formula	symmetry	method	result
LiY2CuSe4	R3m	DD-r2SCANH with spin-orbit coupling	theoretical band gap 2.15 eV
Pt2CuAl	P4/mmm	r²SCAN	bulk modulus 218 GPa
Li2BaHfS4	I-42m	r2SCAN+rVV10	formation energy -1.84 eV/atom
TlBO2	R-3c	HSE	theoretical least direct gap 3.91 eV